tetragonal Ga2Al2B3P7 (space group I-4m2) was studied in DFT (r2SCAN), where its theoretical density equals 3.201 g cm⁻³, its avg. NN distance rNN equals 2.155 Å, its cell length a equals 3.540 Å, its cell parameter along the c axis equals 36.65 Å and its average distance from the P site to its 4 nearest neighbors equals 2.207 Å. Within DFT (r2SCAN), cubic TiRu7 (space group Fm-3m) is found to have a theoretical density of 11.40 g cm⁻³, an avg. NN distance rNN of 2.689 Å, a cell length a of 7.605 Å and an average distance from the Ru site to its 12 nearest neighbors of 2.689 Å. Within DFT (r2SCAN), orthorhombic Ca3PdAs4 (space group Immm) is found to have a theoretical density of 4.514 g cm⁻³, an avg. NN distance rNN of 2.675 Å, a cell length a of 4.463 Å, a b-axis lattice constant of 5.749 Å, a cell parameter along the c axis of 15.09 Å and an average distance from the Ca site to its first coordination shell of 3.056 Å. monoclinic Ge4SnSi2C (space group Pm) was studied in DFT (r2SCAN), where its theoretical density equals 4.897 g cm⁻³, its avg. NN distance rNN equals 2.238 Å, its cell length a equals 6.593 Å, its b-axis lattice constant equals 3.834 Å, its cell parameter along the c axis equals 6.792 Å and its β angle of the conventional unit cell equals 109.4 °.